- ordered PbS0.6Se0.4 (R-3m): PBEsol average volume per atom 26.7 Å³/atom